First-principles data

[r²SCAN with HSE06 band edges] monoclinic AgIr(SO4)2 (space group C2/m), missing Ir atom (remark: further charges may be stable): unpaired electrons (charge -2) = 1, unpaired electrons (charge -3) = 0.00
[r²SCAN with HSE06 band edges] H-LaBO3, Tm dopant on a La site (remark: further charges may be stable): unpaired electrons outside 4f shells (charge +1) = 1, unpaired electrons outside 4f shells (charge 0) = 0.00, unpaired electrons outside 4f shells (charge -2) = 0.00
[RPA+ on HSE06's orbitals] wurtzite ZnO, migration of the O vacancy, +2 charge state (remark: not checked against measurements): migration barrier (one hop, over the second shortest distance, 3.24 Å) = 1.33 eV
[r²SCAN+rVV10] orthorhombic K3AsS4(001) slab (space group Pnma), terminated by a half-occupied layer of S over 2 K, KS, 2 S, As, As, 2 S, KS, 2 K and 2 S, from the bulk band edges: electron affinity = 2.20 eV
[r²SCAN with HSE06 band edges] Ba2P2TeO9 (space group P-1), N on O's site, site 2i at 0.47 0.7 0.81: transition level above valence band (+1/0) = 0.98 eV, transition level below conduction band (+1/0) = 4.18 eV, transition level above valence band (0/-1) = 1.61 eV, transition level below conduction band (0/-1) = 3.55 eV
[HSE06] monoclinic Y2SnTe4(40-1) slab (space group C2/m), terminated by a half-occupied layer of Sn over Te, from the bulk band edges: ionization potential = 4.74 eV
[r²SCAN with HSE06 band edges] hexagonal BaGa(BO3)F2 (space group P63/m), missing Ba atom, in the growth that favours it most: formation energy with Fermi level at valence band top (charge +1) = 4.78 eV, formation energy with Fermi level at valence band top (charge -1) = 6.25 eV, formation energy with Fermi level at valence band top (charge -2) = 8.31 eV
[r²SCAN with HSE06 band edges] ZnGaAsS (space group R3m), Al on Zn's site, in the growth that favours it most: formation energy with Fermi level in mid gap = 0.40 eV
[HSE06] orthorhombic CuMnVO4(100) slab (space group Cmcm), terminated by a half-occupied layer of O over CuMnVO2, 2 O and CuMnVO2, from the bulk band edges: electron affinity = 3.71 eV
[HSE06] orthorhombic LiCa7Ge3H3 (space group Pnma), Co dopant on a Li site (remark: further charges may be stable): transition level above valence band (+1/0) = 0.10 eV, transition level below conduction band (+1/0) = 1.14 eV
[r2SCAN] LiGaGe (space group P63mc), (10-10) surface, ending in 2 Li over GaGe: work function = 3.09 eV
[r2SCAN] tetragonal TaW7(001) slab (space group P4/mmm), terminated by 2 W over 2 W and 2 W: work function = 4.08 eV
[r2SCAN] bixbyite Sc2O3, interstitial Mn diffusion, +3 charge state, unpaired electrons: 4: migration barrier (in all three dimensions) = 0.96 eV
[r²SCAN+rVV10] HgxZn1−xSe (x = 0.743) (space group F-43m), statistically disordered mixed crystal: mean nearest neighbour distances (Hg–Se) = 2.66 Å, mean nearest neighbour distances (Zn–Se) = 2.46 Å
[HSE06] beta-Ga2O3, Ge dopant on a Ga site complexed with a N dopant on an O site (remark: shallow levels aren't counted): lowest stable charge = 0 e
[r²SCAN with HSE06 band edges] trigonal K2GeF6, Al dopant on a Ge site (remark: further charges may be stable): emission width at 300 K (electron capture at charge 0) = 1.04 eV
[r²SCAN with HSE06 band edges] orthorhombic LaInO3 (space group Pnma), In vacancy: transition level above valence band (-2/-3) = 1.14 eV, transition level below conduction band (-2/-3) = 3.16 eV
[r2SCAN] Fe5SiB2 (space group I4/mcm), (001) surface, ending in half a plane of Si over 2 Fe: tensile surface stress averaged over directions = 2.1 N/m
[HSE06] double perovskite NiMnSc2O6(111) slab, terminated by 3 O over 2 O, from the bulk band edges: electron affinity = 4.16 eV
[r2SCAN] LaPdAl4 (space group Cmcm), (001) surface, ending in Al over Al and LaPdAl and, on the other side, ending in Al over LaPdAl: mean surface energy = 1.41 J/m², mean tensile surface stress averaged over directions = 0.6 N/m
[r²SCAN with HSE06 band edges] orthorhombic RbNdMo2O8 (space group Pbcn), Mo antisite on the Nd site (remark: 4f levels left out): transition level above valence band (0/-1) = 4.86 eV, transition level below conduction band (0/-1) = 0.28 eV
[r2SCAN] cubic BN (space group F-43m), Mg dopant on a B site complexed with a Si dopant on a B site: transition level above valence band (+1/0) = -0.09 eV
[r2SCAN] hexagonal BaPd3Cu2(0001) slab (space group P6/mmm), terminated by a half-occupied layer of BaCu2 over 3 Pd: outer atoms move out from slab middle (Ba) = -0.30 Å, outer atoms move out from slab middle (Cu) = -0.15 Å
[r2SCAN] Ho6Co2Al (space group Immm), (100) surface, ending in Ho over Ho and Ho2Co2Al: work function = 2.86 eV
[r²SCAN+U] monoclinic Y2MgMnO6(110) slab (space group C2/m), terminated by a half-occupied layer of Mg over O: theoretical gap at face = 2.53 eV
[r2SCAN] monoclinic Ca3Ru2O7(010) slab (space group P2/c), terminated by 2 O over 2 O and 2 Ca: surface energy = 1.20 J/m2
[r²SCAN with HSE06 band edges] monazite-type BiPO4 (space group P21/c), O interstitial, in the growth that favours it most (remark: further charges may be stable): formation energy with Fermi level in mid gap = 3.11 eV
[r²SCAN+U] RbMnP2O7 (space group P21/c), (100) surface, ending in O over PO and 2 O, from the bulk band edges: ionization potential = 9.04 eV
[r²SCAN with HSE06 band edges] breyite (CaSiO3), P dopant on a Si site, site 2i at 0.27 0.77 0.98, in the growth that favours it most (remark: further charges may be stable): formation energy with Fermi level in mid gap = 0.16 eV
[r²SCAN with HSE06 band edges] 24R-SiC (space group R3m), interstitial C, in the growth that favours it most: formation energy with Fermi level at valence band top (charge +2) = 3.89 eV, formation energy with Fermi level at valence band top (charge +1) = 4.88 eV, formation energy with Fermi level at valence band top (charge -1) = 9.62 eV, formation energy with Fermi level at valence band top (charge -2) = 12.78 eV
[r²SCAN+U] monoclinic MnF3(11-1) slab (space group C2/c), terminated by F over 2 F, from the bulk band edges: electron affinity = 7.61 eV
[r²SCAN+rVV10 with HSE06 band edges] Sn5(BF4)F9 (space group P21/c), interstitial F, in the growth that favours it most: formation energy with Fermi level at valence band top (charge +1) = -0.85 eV, formation energy with Fermi level at valence band top (charge 0) = 1.47 eV, formation energy with Fermi level at valence band top (charge -1) = 2.83 eV